Simulation summary

Task: estimate the RPBE//rev-vdW-DF2 result for cyclic C(CC)CHCHCHCH adsorbed on the Mo(110) surface (remark: the same calculation in rev-vdW-DF2 missed its lab check).
Answer: formation energy (reference species: CH₄(g), H₂(g)) 8.17 eV

Q: What does rev-vdW-DF2 give for cyclic CCHCH(O)CHCH adsorbed on the Ru(10-11) surface (remark: this method missed its lab check)?
A: The reaction energy to form it from the gases H₂O, CH₄ and H₂ is 4.43 eV.

Task: estimate the HISS result for one N atom replacing one O atom in amorphous In-Ga oxide (In:Ga atomic ratio 3:1) (EF at CBM, vs. ½N₂ and ½O₂, original O-site coordination: 1 Ga (1.93 Å) + 3 In (2.14, 2.16, 2.27 Å)) (remark: a learned potential made the glass; not checked against measurements, and a related check on crystals missed; one site in one model).
Answer: ΔEf (charge +1) 5.44 eV and ΔEf (charge -1) 3.42 eV

Q: What does RPBE//rev-vdW-DF2 give for C* on W(110) (remark: the same calculation in rev-vdW-DF2 missed its lab check)?
A: The formation energy (reference species: CH₄(g), H₂(g)) is 1.11 eV.